First-principles data

According to LAK on r2SCAN geometries, a Zn atom (neighbours O at 1.91, 1.96, 1.99 and 2.05 Å; nearest metal Ga at 3.03 Å; 5.43 Å from the defect) at an O vacancy (charge +1; the missing O was bonded to 2 In and 1 Zn; nearest metals In at 2.1 Å, Zn at 2.5 Å, In at 2.5 Å, Ga at 3.1 Å and Ga at 3.6 Å) in low-density a-InGaZnO4 (ρ = 4.75 g/cm³) (remark: a learned potential made the glass; this form is never the stable one in HSE06) has a s-orbital spin population in the atom's PAW sphere of 0.003 electrons, a p-projected spin density integrated over the atomic PAW sphere of 0.002 electrons and a d contribution to the atomic spin moment inside the PAW sphere of 0.002 electrons.